Relaxed structures from a DFT study of the Cd vacancy at the Te core of the 30° Shockley partial in CdTe (F-43m)

They can include metastable forms and reference structures, such as a clean host or a free molecule. Learned potentials proposed many of the starting structures, and made any amorphous part.

The defect in the dipole's cell (Cd287Te288, charge +3), relaxed in r2SCAN:
575
Lattice="24.8616 -22.7179 1.0841 23.4425 22.7179 -1.3517 0 0 18.5481" pbc="T T T"
Te 14.414 10.84 -0.664
Cd 33.185 11.872 -0.679
Te 30.527 10.887 -0.56
Te 19.82 7.053 -0.482
Te 27.887 7.081 -0.457
Cd 30.544 8.055 -0.534
Te 22.489 10.843 -0.489
Cd 17.099 11.772 -0.55
Cd 25.163 11.8 -0.493
Te 17.133 14.629 -0.549
Te 25.195 14.643 -0.473
Cd 19.824 15.557 -0.472
Cd 27.868 15.615 -0.525
Cd 27.954 4.248 -0.358
Cd 22.497 7.998 -0.445
Te 19.897 18.407 -0.39
Te 27.957 18.456 -0.447
Cd 22.59 19.365 -0.37
Te 30.874 -0.509 -0.117
Cd 17.254 0.437 -0.105
Cd 25.497 0.461 -0.13
Cd 33.489 0.512 -0.129
Te 28.43 -4.27 0.085
Cd 23.022 -3.316 0.077
Cd 31.11 -3.348 0.115
Te 20.352 -4.251 0.161
Te 36.63 -4.208 0.203
Cd 36.608 -7.092 0.323
Cd 14.995 -3.183 0.335
Te 17.763 -8.022 0.367
Cd 12.368 -6.953 0.55
Te 12.295 -4.113 0.561
Cd 39.341 -3.386 0.607
Te 9.737 -8.016 0.714
Cd 7.185 -3.257 0.799
Te 7.503 -0.43 0.803
Te 39.608 -0.508 0.915
Te 47.616 -0.51 0.878
Cd 44.962 0.458 0.928
Cd 4.8 0.473 1.007
Te 4.941 3.308 1.295
Cd 7.654 4.224 1.271
Cd 39.966 4.374 1.324
Te 7.683 7.076 1.418
Te 39.94 7.18 1.408
Cd 10.379 8.003 1.542
Cd 37.247 0.757 1.567
Te 13.139 3.22 1.631
Te 37.263 3.514 1.635
Cd 34.538 8.131 1.621
Te 34.532 10.951 1.633
Cd 13.076 11.802 1.645
Te 15.775 7.062 1.742
Cd 15.795 4.21 1.794
Te 31.9 7.115 1.782
Cd 18.458 7.995 1.823
Te 18.457 10.845 1.775
Te 26.508 10.859 1.824
Cd 21.141 11.783 1.826
Cd 29.176 11.822 1.762
Te 21.177 14.631 1.843
Te 29.184 14.659 1.793
Cd 23.859 15.586 1.848
Cd 31.932 4.29 1.868
Te 23.86 7.069 1.88
Cd 26.53 8.02 1.86
Te 23.946 18.43 1.931
Cd 26.628 19.411 1.882
Te 21.255 3.294 1.95
Te 29.301 3.289 1.971
Cd 23.93 4.231 1.976
Cd 13.609 0.389 2.099
Te 18.767 -0.463 2.194
Te 26.841 -0.495 2.204
Te 34.88 -0.502 2.197
Cd 21.443 0.463 2.163
Cd 29.499 0.461 2.179
Cd 24.421 -18.458 2.441
Te 24.37 -4.257 2.405
Te 32.506 -4.263 2.443
Cd 27.049 -3.329 2.385
Te 21.739 -19.432 2.514
Te 24.489 -15.623 2.531
Cd 27.17 -14.666 2.501
Te 27.193 -11.826 2.529
Cd 29.878 -10.893 2.539
Te 29.866 -8.045 2.499
Cd 24.461 -7.095 2.5
Cd 32.549 -7.122 2.548
Cd 35.198 -3.371 2.487
Cd 18.972 -3.284 2.452
Cd 19.181 -14.606 2.63
Te 35.254 -11.856 2.619
Cd 21.831 -10.859 2.581
Te 21.781 -8.024 2.566
Te 16.314 -4.249 2.614
Te 19.147 -11.781 2.685
Te 37.955 -8.047 2.658
Cd 16.401 -7.08 2.676
Cd 13.755 -10.803 2.82
Te 13.712 -7.97 2.846
Cd 40.653 -7.153 2.852
Te 40.712 -4.287 2.925
Cd 8.401 -7.079 3.041
Cd 43.426 -3.372 3.015
Cd 11.088 -3.243 3.017
Te 8.435 -4.246 3.131
Te 43.612 -0.523 3.232
Cd 40.998 0.507 3.24
Cd 8.591 0.564 3.243
Te 3.415 -0.467 3.339
Te 11.206 -0.444 3.437
Cd 0.733 0.463 3.428
Te 41.203 3.312 3.621
Te 8.956 3.36 3.649
Cd 38.59 8.135 3.725
Cd 11.698 4.241 3.828
Te 11.707 7.086 3.893
Te 35.908 7.216 3.926
Cd 35.863 4.416 3.963
Te 14.418 10.845 3.979
Cd 33.173 11.861 3.961
Cd 14.408 7.983 4.052
Cd 30.537 8.047 4.104
Te 22.487 10.85 4.149
Te 30.517 10.879 4.078
Cd 17.105 11.774 4.091
Cd 25.163 11.8 4.144
Te 17.139 14.631 4.088
Cd 27.856 15.61 4.119
Te 17.222 3.304 4.159
Te 33.29 3.32 4.189
Te 19.823 7.08 4.159
Te 27.879 7.075 4.182
Cd 22.506 8.009 4.194
Te 25.185 14.641 4.168
Cd 19.831 15.56 4.161
Te 19.908 18.411 4.243
Te 27.923 18.45 4.207
Te 25.283 3.283 4.31
Cd 19.9 4.246 4.258
Cd 27.944 4.24 4.282
Cd 22.602 19.374 4.25
Te 22.782 -0.481 4.517
Te 30.874 -0.512 4.5
Cd 25.46 0.451 4.503
Cd 33.487 0.513 4.497
Te 14.931 -0.463 4.577
Cd 17.567 0.513 4.572
Te 25.758 -19.419 4.742
Cd 28.45 -18.462 4.701
Te 28.43 -4.274 4.703
Cd 31.109 -3.35 4.745
Cd 22.997 -3.311 4.707
Cd 20.447 -18.447 4.837
Te 28.513 -15.621 4.807
Cd 31.206 -14.686 4.819
Cd 25.851 -10.886 4.846
Te 25.821 -8.046 4.81
Cd 28.502 -7.118 4.81
Te 20.316 -4.238 4.78
Te 36.631 -4.208 4.842
Te 20.487 -15.617 4.926
Cd 23.167 -14.664 4.852
Te 23.171 -11.828 4.884
Te 31.228 -11.834 4.856
Cd 33.915 -10.896 4.929
Te 33.922 -8.035 4.877
Cd 20.419 -7.076 4.874
Cd 15.003 -3.259 4.939
Cd 17.794 -10.824 5.003
Te 17.735 -7.99 5.01
Cd 36.608 -7.091 4.961
Te 15.114 -11.76 5.119
Cd 12.407 -7.102 5.222
Cd 39.341 -3.385 5.245
Te 12.384 -4.271 5.318
Te 9.731 -8.029 5.352
Cd 7.146 -3.276 5.469
Te 47.652 -0.499 5.465
Cd 44.992 0.461 5.542
Te 39.604 -0.507 5.55
Te 7.351 -0.439 5.62
Cd 4.677 0.487 5.718
Cd 12.553 0.471 5.849
Cd 39.96 4.367 5.949
Te 4.893 3.32 5.955
Cd 7.584 4.277 5.96
Te 39.933 7.172 6.02
Te 7.662 7.115 6.08
Cd 37.237 0.75 6.197
Te 12.994 3.272 6.199
Cd 10.358 8.03 6.203
Te 37.258 3.507 6.266
Cd 34.539 8.114 6.255
Te 34.537 10.931 6.263
Cd 13.077 11.806 6.286
Cd 15.731 4.116 6.414
Te 15.74 6.987 6.388
Te 31.9 7.105 6.415
Te 18.437 10.812 6.416
Cd 29.167 11.816 6.401
Te 29.181 14.654 6.433
Cd 31.935 4.281 6.501
Te 23.849 7.059 6.521
Cd 18.42 7.956 6.469
Cd 26.52 8.013 6.499
Te 26.5 10.851 6.463
Cd 21.119 11.761 6.465
Te 21.157 14.61 6.481
Cd 23.835 15.57 6.487
Cd 26.582 19.39 6.53
Te 21.244 3.279 6.6
Te 29.305 3.283 6.602
Cd 23.923 4.222 6.623
Te 23.907 18.414 6.571
Te 26.864 -0.505 6.808
Te 34.869 -0.505 6.828
Cd 29.517 0.457 6.802
Cd 21.451 0.452 6.852
Te 24.384 -4.27 7.009
Cd 27.061 -3.338 7.009
Te 18.767 -0.486 6.971
Te 21.745 -19.427 7.145
Cd 24.431 -18.46 7.066
Cd 27.176 -14.674 7.127
Te 29.861 -8.049 7.134
Cd 24.467 -7.107 7.122
Te 32.5 -4.266 7.078
Cd 35.192 -3.372 7.122
Cd 19.002 -3.319 7.12
Te 24.491 -15.623 7.162
Cd 19.184 -14.64 7.249
Te 27.191 -11.831 7.163
Cd 21.838 -10.876 7.202
Cd 29.877 -10.899 7.172
Te 21.79 -8.044 7.168
Cd 32.545 -7.126 7.186
Te 19.158 -11.817 7.28
Te 35.248 -11.835 7.266
Te 37.956 -8.044 7.297
Cd 16.399 -7.03 7.34
Te 16.302 -4.182 7.327
Cd 13.779 -10.872 7.467
Te 13.754 -8.044 7.52
Cd 40.655 -7.151 7.488
Te 40.714 -4.286 7.561
Cd 43.428 -3.366 7.643
Cd 8.403 -7.095 7.684
Cd 11.125 -3.328 7.69
Te 8.449 -4.257 7.78
Te 43.622 -0.517 7.847
Cd 41.004 0.511 7.868
Te 3.314 -0.486 8.014
Cd 8.666 0.515 7.964
Cd 0.652 0.473 8.076
Te 11.317 -0.508 8.211
Te 8.916 3.328 8.3
Te 41.198 3.317 8.254
Cd 38.595 8.073 8.36
Cd 11.625 4.231 8.493
Te 11.692 7.073 8.536
Cd 35.858 4.396 8.6
Te 35.902 7.194 8.562
Te 14.41 10.826 8.615
Cd 33.173 11.817 8.593
Cd 14.398 7.963 8.694
Cd 30.538 8.032 8.737
Te 30.51 10.86 8.711
Cd 17.095 11.762 8.729
Te 17.128 14.619 8.726
Te 17.128 3.202 8.813
Te 33.283 3.308 8.827
Te 19.784 7.022 8.799
Te 27.879 7.07 8.816
Cd 22.467 7.975 8.83
Te 22.464 10.82 8.786
Cd 25.139 11.779 8.779
Te 25.164 14.622 8.803
Cd 19.818 15.55 8.799
Cd 27.834 15.588 8.754
Te 27.891 18.429 8.844
Te 25.3 3.281 8.944
Cd 19.829 4.179 8.892
Cd 27.957 4.239 8.916
Te 19.884 18.401 8.881
Cd 22.573 19.366 8.892
Te 22.89 -0.504 9.127
Te 30.866 -0.516 9.14
Cd 25.547 0.455 9.124
Cd 33.482 0.502 9.137
Te 28.423 -4.276 9.34
Cd 23.061 -3.334 9.335
Te 25.733 -19.414 9.39
Cd 28.421 -18.449 9.363
Te 25.812 -8.046 9.446
Cd 28.496 -7.122 9.446
Te 20.401 -4.302 9.386
Cd 31.104 -3.355 9.382
Cd 17.607 0.476 9.396
Cd 20.445 -18.446 9.469
Te 28.498 -15.61 9.454
Cd 23.164 -14.664 9.483
Cd 31.187 -14.667 9.488
Te 23.161 -11.827 9.522
Te 31.22 -11.821 9.504
Cd 25.844 -10.888 9.479
Te 33.92 -8.032 9.518
Cd 20.458 -7.136 9.504
Te 36.63 -4.205 9.477
Te 20.48 -15.615 9.564
Cd 17.817 -10.914 9.607
Cd 33.911 -10.893 9.584
Te 17.788 -8.087 9.585
Cd 36.606 -7.088 9.598
Te 15.133 -11.828 9.758
Cd 15.086 -3.561 9.812
Cd 12.402 -7.189 9.866
Cd 39.342 -3.383 9.879
Te 9.721 -8.076 9.989
Te 12.392 -4.36 9.991
Cd 7.117 -3.319 10.108
Te 47.604 -0.507 10.113
Te 39.613 -0.506 10.183
Cd 44.953 0.463 10.184
Te 7.285 -0.478 10.252
Cd 4.622 0.494 10.348
Te 15.065 -0.736 10.578
Cd 12.497 0.538 10.643
Te 4.887 3.319 10.602
Cd 7.593 4.255 10.649
Cd 39.962 4.362 10.593
Te 7.658 7.096 10.726
Te 39.933 7.167 10.677
Cd 37.243 0.745 10.835
Te 12.962 3.291 10.863
Te 37.259 3.502 10.906
Cd 10.359 7.998 10.868
Cd 34.531 8.084 10.895
Te 34.522 10.898 10.906
Cd 13.069 11.799 10.92
Te 15.725 6.964 11.026
Cd 29.155 11.779 11.036
Cd 15.745 4.09 11.127
Cd 31.933 4.269 11.142
Te 31.889 7.091 11.055
Cd 18.404 7.941 11.109
Cd 26.521 8.004 11.133
Te 18.43 10.798 11.051
Te 26.485 10.838 11.096
Cd 21.111 11.75 11.103
Te 21.148 14.601 11.117
Te 29.145 14.611 11.067
Cd 23.826 15.562 11.124
Te 21.263 3.286 11.219
Te 29.303 3.277 11.243
Cd 23.937 4.234 11.247
Te 23.848 7.064 11.15
Te 23.887 18.407 11.207
Cd 26.558 19.39 11.165
Te 26.863 -0.502 11.474
Te 34.872 -0.506 11.466
Cd 21.677 0.492 11.472
Cd 29.518 0.452 11.45
Te 19.059 -0.558 11.569
Cd 24.41 -18.451 11.712
Te 24.392 -4.271 11.67
Te 32.497 -4.266 11.716
Cd 19.133 -3.392 11.739
Cd 27.067 -3.336 11.653
Te 21.727 -19.427 11.785
Te 24.479 -15.616 11.803
Cd 27.163 -14.663 11.774
Te 27.183 -11.822 11.802
Cd 21.831 -10.882 11.849
Cd 29.872 -10.895 11.823
Te 21.791 -8.048 11.833
Te 29.856 -8.046 11.774
Cd 24.469 -7.11 11.768
Cd 32.542 -7.125 11.828
Cd 35.19 -3.374 11.759
Cd 19.181 -14.636 11.894
Te 35.246 -11.86 11.909
Te 19.147 -11.813 11.943
Te 37.95 -8.05 11.932
Cd 16.486 -7.349 11.98
Te 16.557 -4.529 11.969
Cd 13.775 -10.966 12.099
Te 13.779 -8.15 12.135
Cd 40.648 -7.156 12.126
Te 40.706 -4.29 12.199
Cd 8.371 -7.185 12.321
Cd 43.42 -3.37 12.287
Te 8.369 -4.357 12.414
Cd 11.066 -3.575 12.373
Te 43.614 -0.521 12.499
Cd 40.998 0.506 12.514
Te 3.275 -0.486 12.65
Cd 0.619 0.476 12.71
Cd 8.368 0.532 12.66
Te 10.943 -0.726 12.925
Te 8.971 3.29 12.947
Te 41.194 3.311 12.9
Cd 38.592 8.089 13.016
Cd 35.862 4.397 13.241
Te 11.697 7.017 13.187
Te 35.903 7.195 13.207
Te 14.407 10.827 13.246
Cd 33.17 11.814 13.237
Cd 11.749 4.153 13.335
Cd 14.384 7.964 13.329
Te 14.974 -0.635 13.362
Te 19.806 7.043 13.428
Cd 30.537 8.03 13.379
Te 22.469 10.828 13.424
Te 30.509 10.859 13.352
Cd 17.093 11.759 13.362
Cd 25.145 11.776 13.42
Te 17.128 14.618 13.361
Te 25.156 14.616 13.441
Cd 19.819 15.55 13.437
Cd 27.826 15.569 13.395
Te 17.196 3.221 13.452
Te 33.287 3.31 13.469
Cd 19.862 4.202 13.521
Te 27.878 7.071 13.455
Cd 22.485 7.986 13.467
Te 19.888 18.402 13.52
Te 27.856 18.405 13.473
Cd 22.577 19.369 13.537
Te 25.296 3.284 13.579
Cd 27.954 4.24 13.554
Te 22.888 -0.493 13.842
Te 30.873 -0.513 13.785
Cd 17.599 0.409 13.789
Cd 25.545 0.461 13.8
Cd 33.489 0.505 13.777
Te 25.724 -19.412 14.027
Cd 28.411 -18.441 14.004
Te 28.427 -4.271 13.986
Cd 31.107 -3.351 14.022
Cd 23.071 -3.325 13.998
Cd 20.437 -18.446 14.113
Te 28.496 -15.604 14.092
Cd 23.157 -14.662 14.129
Cd 31.196 -14.686 14.142
Te 31.221 -11.835 14.144
Cd 25.841 -10.885 14.123
Te 25.814 -8.044 14.092
Cd 28.495 -7.116 14.087
Te 20.412 -4.285 14.101
Te 36.626 -4.209 14.115
Cd 15.173 -3.395 14.144
Te 20.476 -15.616 14.209
Te 23.16 -11.826 14.168
Cd 33.912 -10.905 14.224
Te 33.918 -8.042 14.155
Cd 20.461 -7.118 14.166
Cd 36.602 -7.093 14.235
Cd 17.82 -10.932 14.3
Te 17.807 -8.109 14.34
Te 15.124 -11.812 14.435
Cd 12.449 -7.29 14.483
Te 12.56 -4.476 14.534
Cd 39.338 -3.387 14.519
Te 9.737 -8.081 14.625
Cd 7.075 -3.357 14.738
Te 39.608 -0.509 14.828
Te 47.616 -0.504 14.772
Cd 44.962 0.461 14.83
Te 7.101 -0.52 14.923
Cd 4.489 0.538 15.014
Te 4.899 3.337 15.233
Cd 39.96 4.364 15.237
Cd 7.643 4.212 15.283
Te 39.935 7.168 15.324
Te 7.678 7.064 15.368
Cd 37.242 0.748 15.482
Te 13.15 3.019 15.48
Te 37.258 3.505 15.55
Cd 10.385 7.975 15.512
Cd 34.54 8.112 15.535
Te 34.538 10.929 15.55
Te 15.766 7.026 15.646
Cd 13.069 11.797 15.554
Te 11.446 -0.504 15.713
Cd 15.698 4.163 15.714
Te 31.9 7.106 15.696
Cd 18.444 7.973 15.741
Te 18.446 10.826 15.687
Te 26.506 10.855 15.735
Cd 21.127 11.768 15.742
Cd 29.174 11.819 15.675
Te 29.193 14.656 15.697
Cd 31.938 4.283 15.78
Te 23.857 7.064 15.789
Cd 26.527 8.017 15.772
Te 21.157 14.616 15.757
Cd 23.836 15.569 15.767
Te 23.903 18.412 15.849
Cd 26.579 19.382 15.814
Te 21.254 3.291 15.859
Te 29.307 3.286 15.881
Cd 23.93 4.227 15.887
Te 26.879 -0.499 16.129
Te 34.871 -0.504 16.11
Cd 21.457 0.468 16.108
Cd 29.531 0.462 16.095
Te 18.792 -0.486 16.19
Te 24.4 -4.267 16.329
Cd 27.073 -3.334 16.302
Te 21.726 -19.427 16.425
Cd 24.407 -18.451 16.352
Te 24.478 -15.615 16.443
Cd 27.162 -14.665 16.415
Te 27.182 -11.823 16.442
Te 29.856 -8.042 16.412
Cd 24.475 -7.105 16.415
Te 32.498 -4.263 16.356
Cd 35.191 -3.372 16.398
Cd 19.016 -3.314 16.378
Cd 19.187 -14.649 16.549
Te 35.252 -11.878 16.546
Cd 21.838 -10.874 16.497
Cd 29.869 -10.89 16.453
Te 21.8 -8.042 16.49
Cd 32.542 -7.122 16.461
Te 19.165 -11.828 16.615
Te 37.951 -8.051 16.567
Cd 16.416 -7.074 16.599
Te 16.358 -4.248 16.567
Cd 11.12 -3.229 16.647
Cd 13.781 -10.877 16.772
Te 13.761 -8.053 16.849
Cd 40.649 -7.156 16.761
Te 40.709 -4.29 16.836
Cd 8.417 -7.088 16.944
Cd 43.423 -3.37 16.926
Cd 8.891 0.447 16.904
Te 8.478 -4.254 17.004
Te 43.617 -0.522 17.141
Cd 41.002 0.507 17.153
Te 3.278 -0.496 17.341
Cd 0.624 0.476 17.383
Te 9.082 3.233 17.547
Te 41.198 3.313 17.539
Cd 11.863 4.102 17.7
Cd 38.595 8.109 17.654
Te 11.738 6.981 17.821
Te 35.907 7.211 17.846
Cd 35.861 4.412 17.88
Cd 14.403 7.978 17.947
Te 17.181 3.273 18.057
Te 33.288 3.318 18.108
Te 14.619 -0.503 18.218
Te 25.295 3.289 18.217
Cd 19.857 4.205 18.163
Te 22.831 -0.486 18.427
Cd 28.423 -18.449 18.64
Te 25.733 -19.411 18.66
Te 28.5 -15.61 18.728
Cd 31.193 -14.673 18.749
Te 25.818 -8.042 18.738
Cd 28.5 -7.115 18.728
Cd 20.442 -18.446 18.758
Cd 23.163 -14.66 18.772
Te 23.166 -11.824 18.814
Te 31.224 -11.826 18.77
Cd 25.846 -10.883 18.764
Cd 33.914 -10.894 18.844
Te 33.922 -8.034 18.787
Cd 20.437 -7.084 18.796
Te 20.484 -15.617 18.862
Cd 17.808 -10.851 18.916
Te 15.131 -11.789 19.076
